Calculations on the (010) surface of Ta2O5 in Pmmn (13.0 Å film) with DFT-PBEsol yield a γ<sub>surf</sub> of 0.75 J/m².
Calculations on the (10-10) surface of wurtzite cadmium telluride (d<sub>slab</sub> = 11.9 Å) with PBE0@PBE yield an electron affinity of 3.52 eV. In experiments on CdTe (F-43m), the electron affinity is 4.28 eV (p-type).